When fcc Ir Σ11 (113)[1-10] symmetric tilt grain boundary containing Hf solute (Ir substitutional site, 2.3 Å off the boundary plane, 1 solute/0.86 nm²) is calculated with r²SCAN (remark: this method missed its lab check), the segregation energy relative to a substitutional site in bulk Ir (negative = favorable segregation) is -0.04 eV.